Calculated properties

r2SCAN+rVV10 run on MnP-type PdGe finished: average DOS within approximately ±0.4 eV of the Fermi level = 0.274 states/eV per atom
LDA run on 2H-SiC [P63mc], (11-20) surface, 4.6 Å film, hydrogen-capped finished: IP = 5.62 eV
r2SCAN run on Cu3Li [I4/mmm, tetragonal], neutral lithium vacancy, 32-atom simulation cell (remark: doubtful) finished: average DOS within approximately ±0.4 eV of the Fermi level = 0.307 states/eV per atom
PBE+D3 run on CuSe [P4/nmm, tetragonal], two-dimensional (2D) nanosheet, 2-layer stack finished: average DOS within approximately ±0.2 eV of the Fermi level = 0.665 states/eV per atom
LDA run on InGa2AlO6 [R3] finished: mean atomic volume = 9.8 Å³ per atom
PBEsol run on Ir2NiSi6 [Immm, orthorhombic] finished: average DOS within approximately ±0.4 eV of the Fermi level = 0.250 states/eV per atom
PBE run on Hf3TiC2N2 [P4mm], neutral N vacancy (next to 2 Hf and 4 Ti), 32-atom cell finished: mean radial displacement of the defect's first coordination shell (positive outward) = 0.120 Å, maximum host-atom displacement = 0.161 Å
MACE-MPA-0 (machine-learned potential) run on InNbScC [P63mc, hexagonal], neutral niobium vacancy, relative to the pure elements, supercell of 32 atoms finished: formation energy E_f = 3.65 eV